formula	space group	system	theory	true stress at 1% elongation [GPa]	true stress at 2.5% elongation [GPa]	true stress at 5% elongation [GPa]
Ru	Fm-3m, No. 225	tensile axis ∥ [211], all other σ_ij = 0	r2SCAN	4.93	11.7	21.8